clean NiSi(010) (Pnma setting, b the shortest axis), O atom (bonded to C, and to Si of the surface) of intact adsorbed HCOOH, coverage 0.89 per nm² by r²SCAN+rVV10 (remark: the thin slab distorts; the surface is metastable, as it has a lower form) -> bond length O-C 1.39 Å, bond length O-Si (to the surface) 1.69 Å, height above the adsorbate-free surface's top heavy atom 1.5 Å